First-principles data

Task: estimate the r2SCAN with HSE06 band edges + a polaron self-interaction correction result for interstitial Mg in ZrO2 in Pca21 (remark: the carriers may be the host's own; a lower state may be missing; a charge may not be stable; such peaks were too low in GaN).
Answer: Eem (radiative h⁺ capture, initial charge +1) 3.47 eV

Task: estimate the r2SCAN with HSE06 band edges result for a substitutional Cu impurity at the Ti site (CuTi) in rutile (titanium dioxide) (remark: such peaks were too low in GaN; this method missed its lab check on levels).
Answer: emission peak energy for radiative electron capture in charge state -1 1.35 eV

Q: What does r2SCAN with HSE06 band edges give for a Ta interstitial defect (Taᵢ) in hafnia in Pca2₁ (remark: a lower state may be missing; an unsure finite-size correction; such peaks were too low in GaN)?
A: The Eem (radiative h⁺ capture, initial charge +3) is 1.55 eV.

Task: estimate the r2SCAN with HSE06 band edges result for a Ta interstitial defect (Taᵢ) in fluorite cerium dioxide (remark: a lower state may be missing; an unsure finite-size correction; such peaks were too low in GaN).
Answer: Eem (radiative h⁺ capture, initial charge +3) 1.53 eV

Task: estimate the r2SCAN with HSE06 band edges result for a substitutional Cr impurity at the Si site (CrSi) in 4H-silicon carbide in P6₃mc (site 2b, first coordination shell 4 × C, average site–C distance 1.89 Å) (remark: such peaks were too low in GaN; this method missed its lab check on levels).
Answer: emission peak energy for radiative electron capture in charge state +1 2.34 eV

Q: What does r2SCAN with HSE06 band edges give for Te at a substitutional site (TeGe) in diamond-cubic germanium in Fd3̄m (remark: an unsure finite-size correction; such peaks were too low in GaN; this method missed its lab check on levels)?
A: The Eem (radiative h⁺ capture, initial charge +1) is 0.30 eV.

Q: What does r2SCAN+rVV10 with HSE06 band edges give for a B interstitial defect (Bᵢ) in monoclinic arsenic selenide in P2₁/c (remark: a lower state may be missing; such peaks were too low in GaN)?
A: The Eem (radiative h⁺ capture, initial charge 0) is 0.60 eV.

Task: estimate the r2SCAN with HSE06 band edges result for a Si interstitial defect (Siᵢ) in zinc-blende cadmium sulphide (remark: a lower state may be missing; the guest may have taken a host atom's site; an unsure finite-size correction; such peaks were too low in GaN).
Answer: Eem (radiative h⁺ capture, initial charge +3) 0.68 eV

Task: estimate the r2SCAN with HSE06 band edges result for a W interstitial defect (Wᵢ) in boron nitride in F4̄3m (remark: a lower state may be missing; not converged with the cell's size; such peaks were too low in GaN).
Answer: emission peak energy for radiative electron capture in charge state +1 2.66 eV

Q: What does r2SCAN with HSE06 band edges give for interstitial Cr in α-quartz SiO2 in P3221 (remark: a lower state may be missing; an unsure finite-size correction; such peaks were too low in GaN)?
A: The emission peak energy for radiative electron capture in charge state +2 is 2.76 eV.

Q: What does r2SCAN with HSE06 band edges give for a substitutional C impurity at the Zr site (CZr) in ordered Hf₀.₅Zr₀.₅O₂ in P1̄ (alloy with ordered site occupancies) (remark: a charge may not be stable; such peaks were too low in GaN)?
A: The Eem (radiative h⁺ capture, initial charge -1) is 2.18 eV.

Task: estimate the r2SCAN with HSE06 band edges result for a substitutional Cr impurity at the Li site (CrLi) in ferroelectric lithium niobate in R3c (remark: such peaks were too low in GaN; this method missed its lab check on levels).
Answer: emission peak energy for radiative electron capture in charge state +3 2.16 eV

Q: What does r2SCAN with HSE06 band edges give for an Al interstitial defect (Alᵢ) in sinoite (disilicon dinitride oxide) (remark: a lower state may be missing; the guest may have taken a host atom's site; such peaks were too low in GaN)?
A: The Eem (radiative h⁺ capture, initial charge 0) is 2.42 eV.

Task: estimate the r2SCAN with HSE06 band edges + a polaron self-interaction correction result for a substitutional Gd impurity at the Al site (GdAl) in corundum (aluminum oxide) (remark: such peaks were too low in GaN).
Answer: emission peak energy for radiative electron capture in charge state +1 5.24 eV

Q: What does r2SCAN with HSE06 band edges give for Co on Al's site in wurtzite AlN in P63mc (remark: such peaks were too low in GaN; this method missed its lab check on levels)?
A: The emission peak energy for radiative electron capture in charge state 0 is 2.52 eV.

Q: What does r2SCAN with HSE06 band edges give for Li at a substitutional site (LiC) in diamond (carbon) (remark: such peaks were too low in GaN)?
A: The emission peak energy for radiative electron capture in charge state 0 is 2.63 eV.